{"compound": "SiSe₃", "space_group": "P2₁/m", "method": "LDA", "volume [Å³/atom]": 22.6}
{"compound": "SrBiFeZrO6", "space_group": "R3", "method": "r²SCAN", "remark": "not the ground state; doubtful", "hole mass (harmonic mean over directions) [m_e]": 1.244}
{"compound": "AlGaInP₃", "space_group": "P3m1", "method": "PET-MAD-S 1.6 (machine-learned potential)", "elastic constant C44 [GPa]": 34.85, "Poisson's ratio (Hill average)": 0.270, "Vickers hardness (empirical estimate) [GPa]": 6.039, "longitudinal speed of sound in a polycrystal [km/s]": 5.775, "transverse speed of sound in a polycrystal [km/s]": 3.241, "elastic Debye temperature [K]": 382.5}
{"compound": "C₅H₅Cl₃Ti", "space_group": "P2₁/m", "system": "at 0.5 GPa", "method": "r²SCAN", "hole mass (harmonic mean over directions) [m_e]": 3.545}